Computed values

formula	system	method	remark	result
hydroxylated monoclinic HfO₂(1̄11) with terminal and bridging OH densities of 2.3 and 2.3 nm⁻² respectively	band of the symmetric Hf-O stretch of OH bonded to two Hf (mixed with the symmetric Hf-O stretch of O bonded to two Hf; skeletal bend at Hf bonded to two Cl and three O; one mode per cell) at the reacting site before the step (O)2HfCl2* + H2O → (O)2HfCl(OH)* + HCl (earlier: HfCl4 binds at O-H and loses Cl as HCl, then the grafted group loses Cl as HCl to another O-H), 1.3 nm² cell	r2SCAN+rVV10	not checked against measurements; less sure, as it couples to atoms that were held	surface-normal component of the infrared intensity per cell 0.2 km/mol
amorphous SiO₂ surface carrying 4.1 × 10¹⁴ OH/cm²	band of the N-C stretch of CH2 bonded to C and N (mixed with the rock of CH3 bonded to C; C-C stretch of CH3 bonded to C; one mode per cell) at the reacting site after the step O-H* + Hf(NEtMe)4 → O-Hf(NEtMe)3* + HNEtMe, 1.5 nm² cell	rev-vdW-DF2	not checked against measurements; one small patch, and a learned potential made the glass; the product may have lower forms	surface-normal component of the infrared intensity per cell 11 km/mol
otherwise H-covered Si(110)	band of the Si-H stretch of SiH bonded to three Si (one mode per cell) at the reacting site after the step SiH3* → SiH* + H2(g) (at two bonded surface atoms (Ge-SiH3 and Ge-H)), 1.3 nm² cell	rev-vdW-DF2	not checked against measurements; the product may have lower forms	surface-normal component of the infrared intensity per cell 4.9 km/mol
β-Si₃N₄(0001) covered with NH₂ (6.0 nm⁻²) and NH (6.0 nm⁻²)	band of the rock of NH2 bonded to Si (one mode per cell) at the reacting site before the step N-MoCl4* + NH3 → N-MoCl3(NH2)* + HCl (earlier: MoCl5 binds at N-H and loses Cl as HCl; one surface proton had also moved), 1.5 nm² cell	DFT (PBEsol)	not checked against measurements; less sure, as it couples to atoms that were held	surface-normal component of the infrared intensity per cell 1.5 km/mol
Ge(100)-(2×1), with one H on each dimer atom	band of the antisymmetric C-H stretch of CH3 bonded to N (2 modes per cell) at the reacting site after the step Ge-H* + SiMe3(NMe2) → Ge-NMe2* + SiHMe3, 1.3 nm² cell	DFT (PBEsol)	not checked against measurements; the product may have lower forms	surface-normal component of the infrared intensity per cell 7.4 km/mol
hydroxylated bixbyite-type Y₂O₃(111) (3.1 bridging OH nm⁻²)	band of the bend of OH bonded to three Y (the lower in wavenumber of 2 such; 6 modes per cell), 1.9 nm² cell	DFT (PBEsol)	not checked against measurements; rough, from few k-points	infrared band strength per cell, summed over the two in-plane axes 990 km/mol
AlN(101̄0) passivated with one NH₂ group on every outermost Al and one H atom on every outermost N	band of the antisymmetric N-H stretch of weakly hydrogen-bonded NH2 bonded to Al (one mode per cell) at the reacting site after the step N-H* + Hf(NMe2)4 → N-Hf(NMe2)3* + HNMe2, 0.9 nm² cell	DFT (PBEsol)	not checked against measurements; the product may have lower forms; rough, from few k-points	infrared band strength per cell, summed over the two in-plane axes 130 km/mol